{"formula": "rock-salt CrC", "case": "ε_biax = +1.6% in the (110) plane", "xc": "LDA", "density of states within about 0.2 eV of the Fermi energy [states/eV per atom]": 1.074, "Fermi velocity averaged over the Fermi surface [10⁵ m/s]": 3.079, "maximum spin magnetic moment on a single atom [μ_B]": 0.001}
{"formula": "tetragonal Mo3Nb5", "sg": "P4/mmm", "xc": "HSEsol+SOC", "density of states within about 0.2 eV of the Fermi energy [states/eV per atom]": 0.625}
{"formula": "tetragonal Ni4CaSiP2", "sg": "P4/mmm", "xc": "LDA", "density of states within about 0.2 eV of the Fermi energy [states/eV per atom]": 0.560}
{"formula": "hexagonal TaB2", "case": "ε_[11-20] = -1%, uniaxial", "xc": "r2SCAN", "density of states within about 0.2 eV of the Fermi energy [states/eV per atom]": 0.332, "Fermi velocity averaged over the Fermi surface [10⁵ m/s]": 9.013, "E_strain [meV atom⁻¹]": 1.510, "uniaxial stress (tension positive) [GPa]": -5.681}
{"formula": "ScZr4Cu", "sg": "P4/mmm", "xc": "r2SCAN", "density of states within about 0.2 eV of the Fermi energy [states/eV per atom]": 1.179, "direction-averaged Drude plasma frequency [eV]": 2.986, "in-plane Drude plasma frequency [eV]": 3.390, "Drude plasma energy ħω_p along the c axis [eV]": 1.938, "(ρλ)_avg over directions [10⁻¹⁶ Ω m²]": 16.16, "ρλ figure of merit for basal-plane transport [10⁻¹⁶ Ω m²]": 12.71}
{"formula": "Lu2SnSe", "sg": "R-3m", "xc": "PBEsol", "density of states within about 0.2 eV of the Fermi energy [states/eV per atom]": 0.423, "Fermi velocity averaged over the Fermi surface [10⁵ m/s]": 4.292, "VRH shear modulus G [GPa]": 24.59, "Young's modulus (Voigt–Reuss–Hill average) [GPa]": 65.69, "C11 [GPa]": 82.96, "C12 [GPa]": 50.75}
{"formula": "Y2ScCu3", "sg": "P4/mmm", "xc": "WC", "density of states within about 0.2 eV of the Fermi energy [states/eV per atom]": 0.611}
{"formula": "cubic Ni3Sb", "sg": "Pm-3m", "xc": "OFR2", "density of states within about 0.2 eV of the Fermi energy [states/eV per atom]": 0.893, "Fermi velocity averaged over the Fermi surface [10⁵ m/s]": 2.726}
{"formula": "cubic VMo", "sg": "Pm-3m", "xc": "LDA", "density of states within about 0.2 eV of the Fermi energy [states/eV per atom]": 0.626, "Fermi velocity averaged over the Fermi surface [10⁵ m/s]": 7.236, "VRH shear modulus G [GPa]": 81.01, "Young's modulus (Voigt–Reuss–Hill average) [GPa]": 219.8, "C11 [GPa]": 432.8, "C12 [GPa]": 166.5}
{"formula": "trigonal In2Al2YLa", "sg": "P-3m1", "xc": "mBEEF", "density of states within about 0.2 eV of the Fermi energy [states/eV per atom]": 0.481}
{"formula": "Nb2PtSi2", "sg": "Immm", "xc": "MS-PBEl", "density of states within about 0.2 eV of the Fermi energy [states/eV per atom]": 0.338}
{"formula": "LaSiAl3", "sg": "I4mm", "case": "on the lattice of LaGaAl3", "xc": "PBEsol+D3(BJ)", "density of states within about 0.2 eV of the Fermi energy [states/eV per atom]": 0.419}
{"formula": "hexagonal Ti5Mg", "sg": "P-6m2", "case": "external pressure of 5 GPa", "xc": "HSE06", "density of states within about 0.2 eV of the Fermi energy [states/eV per atom]": 0.499}
{"formula": "VIn2F4", "sg": "I4/mmm", "xc": "LDA", "density of states within about 0.2 eV of the Fermi energy [states/eV per atom]": 0.620, "spin polarization near the Fermi level [%]": 58.52, "maximum spin magnetic moment on a single atom [μ_B]": 1.733}
{"formula": "tetragonal AuNb2Hf", "sg": "P4/mmm", "xc": "HSE06", "density of states within about 0.2 eV of the Fermi energy [states/eV per atom]": 0.633}
{"formula": "trigonal ZrHf3CN3", "sg": "P3m1", "xc": "AM05", "density of states within about 0.2 eV of the Fermi energy [states/eV per atom]": 0.252}
{"formula": "tetragonal Ga2CuIr2MnTi2", "sg": "P-4m2", "xc": "HSE06", "density of states within about 0.2 eV of the Fermi energy [states/eV per atom]": 0.237}
{"formula": "monoclinic Ga4In2AuAgLa2", "sg": "C2", "case": "ε_biax = -0.8% in the (001) plane", "xc": "PBEsol", "density of states within about 0.2 eV of the Fermi energy [states/eV per atom]": 0.306, "E_strain [meV atom⁻¹]": 1.310, "half-trace of the in-plane stress tensor (compression negative) [GPa]": -1.281}
{"formula": "orthorhombic Ga", "sg": "Cmcm", "case": "external pressure of 3 GPa", "xc": "mTASK", "density of states within about 0.2 eV of the Fermi energy [states/eV per atom]": 0.305, "Fermi velocity averaged over the Fermi surface [10⁵ m/s]": 16.58}
{"formula": "trigonal AlCo2Si2", "sg": "P-3m1", "case": "(0001) plane strained biaxially by +3%, remaining dimensions unchanged", "xc": "LDA", "density of states within about 0.2 eV of the Fermi energy [states/eV per atom]": 0.326, "E_strain [meV atom⁻¹]": 27.54, "half-trace of the in-plane stress tensor (compression negative) [GPa]": 11.59}
{"formula": "FeCoS2", "sg": "P-4m2", "xc": "r2SCAN+rVV10", "density of states within about 0.2 eV of the Fermi energy [states/eV per atom]": 0.364, "Fermi velocity averaged over the Fermi surface [10⁵ m/s]": 4.288}
{"formula": "2H-TaS2", "case": "uniaxial [1-100] strain of +3%, laterally clamped", "xc": "HSEsol+SOC", "density of states within about 0.2 eV of the Fermi energy [states/eV per atom]": 0.528}
{"formula": "hexagonal NiNbSi", "sg": "P6_3mc", "xc": "r2SCAN", "density of states within about 0.2 eV of the Fermi energy [states/eV per atom]": 0.584, "direction-averaged Drude plasma frequency [eV]": 2.483, "in-plane Drude plasma frequency [eV]": 1.563, "Drude plasma energy ħω_p along the c axis [eV]": 3.689, "(ρλ)_avg over directions [10⁻¹⁶ Ω m²]": 20.07, "ρλ figure of merit for basal-plane transport [10⁻¹⁶ Ω m²]": 47.88}
{"formula": "trigonal AsP", "sg": "P-3m1", "case": "external pressure of 6 GPa", "xc": "rVV10", "density of states within about 0.2 eV of the Fermi energy [states/eV per atom]": 0.165, "Fermi velocity averaged over the Fermi surface [10⁵ m/s]": 8.223}